First-principles data

DFT-r2SCAN predicts that an O atom (bonded to 1 In, 1 Ga and 2 Zn; 2.54 Å from the defect) at an O vacancy (charge +2; the missing O was bonded to 1 In, 1 Ga and 2 Zn; nearest metals Zn at 1.9 Å, Ga at 2.2 Å, In at 2.6 Å, Zn at 2.7 Å and Zn at 3.0 Å) in underdense amorphous InGaZnO₄ of density 4.75 g/cm³ (remark: such values missed their lab check; a learned potential made the glass; includes a lasting rearrangement of the glass; the sign means little, as η is near 1) has a ¹⁷O QCC (C_Q) of -1.04 MHz and a quadrupole asymmetry parameter η of 0.90.
dielectric-dependent range-separated hybrid r2SCAN predicts that an adatom of Pt on free-standing monolayer GaS has a most stable charge state for EF at midgap of 0.00 e, a stable charge state, max. of 1 e and a q_min (stable charge states) of -2 e.
LAK on r2SCAN geometries gives CdTe (F-43m) with Cu replacing 3.12% of the Cd atoms (4.5×10²⁰ cm⁻³) (neutral dopant repeated periodically, cell clamped at the dopant-free r2SCAN+rVV10 lattice, SO coupling ignored) (remark: not checked against measurements) a hole–dopant scattering potential (rms matrix element × cell volume) for states 0.48 Å⁻¹ apart and 0.18 eV from the band edge of 130 eV Å³.
rev-vdW-DF2 + harmonic transition-state theory gives H diffusion toward the bulk at the Mo(111) surface (H coverage 1.9 atoms/nm², from the most stable subsurface site up to 2.15 Å deep to the most stable site at 2.15–4.3 Å depth, tunneling neglected) (remark: this method missed its lab check) a lg(k/s⁻¹) at 200 °C of 10.7, a lg(k/s⁻¹) at 300 °C of 11.2 and a lg(k/s⁻¹) at 400 °C of 11.5.
r2SCAN+rVV10 gives the clean GaN(101̄0) surface after uptake of 6.1 F atoms/nm² (0.99 nm² surface cell) (remark: a rebuilt layer, which a real surface needn't reach) a valence-band maximum (VBM) of the upper half-slab on the absolute vacuum scale of -6.42 eV and an E_CBM − E_vac for the slab's top half of -4.11 eV.
r2SCAN ΔSCF on r2SCAN+rVV10 geometries gives a C atom (bonded to 3 H and C; 2.1 Å above the adsorbate-free surface's top heavy atom; one of 2 alike) of intact adsorbed AlEt3 on clean (001)-oriented monoclinic HfO₂ surface (surface coverage 0.95 nm⁻²) (remark: not checked against measurements; the surface is metastable, as it has a lower form; at best metastable, as a reacted form is lower) a C 1s binding energy shift relative to C bonded to 3 H and C in gas-phase AlEt3 of -0.59 eV, an initial-state component of the C 1s core-level binding energy shift, referenced to C bonded to 3 H and C in isolated gas-phase AlEt3 of 0.70 eV and a final-state (screening) contribution to the C 1s binding-energy shift relative to C bonded to 3 H and C in gaseous AlEt3 of -1.29 eV.
r2SCAN+rVV10 on rev-vdW-DF2 geometries gives an ordered monolayer of the sulfonic acid C10H5F17O3S (R-SO3H → RSO3* + ½ H2, R = 1H,1H,2H,2H-perfluorodecyl) on bare TiN(100) (remark: this kind of calculation missed its lab check) a surface density that minimises the energy per adsorbed molecule (2.8, 3.2 and 3.74 compared) of 3.74 molecules/nm².
r2SCAN+rVV10 gives the band of the symmetric N-C stretch of CH3 bonded to N (3 modes per cell) at the reacting site after the step O-H* + Hf(NMe2)4 → O-Hf(NMe2)3* + HNMe2 on (0001) face of 4H-SiC with each surface silicon capped by a single OH group (cell area 1.0 nm²) (remark: an idealized termination; the product may have lower forms) an avg. bond length (stretching bonds) of 1.456 Å, a k∥ (Cartesian, interatomic, along the bond) of 19.2 eV/Å² and a relative contribution of the named vibration to the band of 66 %.
B2GP-PLYP-D3(BJ)//ωB97X-D3(BJ) predicts that the gas-phase dissociative ionization e⁻ + CoCp(CO)(thf) → Co(CO)(thf) + Cp⁺ + 2 e⁻ (thf: tetrahydrofuran) (remark: not checked against measurements; a ground state's spin is unsure; spin-contaminated; an electronic state is unsure) has a thermochemical threshold at 0 K of 11.11 eV.
r2SCAN ΔSCF on r2SCAN+rVV10 geometries predicts that a C atom (in a molecule with no bond to the surface; bonded to 3 H and N; one of 6 alike) of intact adsorbed ZrCp(NMe2)3 on (101) surface of α-cristobalite SiO₂ with a single-silanol density of 4.9 nm⁻² (surface coverage 0.61 nm⁻²) (remark: not checked against measurements; at best metastable, as a reacted form is lower) has a C 1s CLS w.r.t. C coordinated to 3 H and 1 N in the free CpZr(NMe2)3 molecule of 0.08 eV, an initial-state part of the C 1s shift (relative to C bonded to 3 H and N in gaseous ZrCp(NMe2)3) of 0.93 eV and a final-state effect on the C 1s BE shift relative to C bonded to 3 H and N in gaseous ZrCp(NMe2)3 of -0.85 eV.
DD-PBE0 on HSE06 geometries predicts that the complex formed by a calcium substitutional on aluminum and a carbon substitutional on oxygen in corundum (aluminum oxide) (spin-1 center in the -1 charge state, symmetry close to C1) (remark: such values missed their lab check; not corrected for spin contamination; values under 150 MHz may be the supercell's) has a DSS of 22462 MHz and a magnitude of the zero-field splitting parameter E (spin-spin contribution only) of 97 MHz.
ωB97M-V/SMD//B3LYP-D4 predicts that the reaction in which two HF molecules split the Si–O bond of Si(OSiH₃)(CH₃)₂–OSiH₃ (a cluster model of a low-dielectric-constant organosilicate) in water (3 additional explicit water molecules, 1 M preassociated etchant, direct pathway without adduct formation) (remark: this method missed its lab check) has a Gibbs energy change ΔG for forming the prereaction complex from the separated reactants at 25 °C of 32.4 kJ mol⁻¹, a ΔG(TS) vs. isolated reactants at 25 °C (Si–F formation, Si–O scission, 5 H transfers) of 77.3 kJ mol⁻¹ and a G_rel of the product complex (25 °C, reference: infinitely separated reactants) of 22.9 kJ mol⁻¹.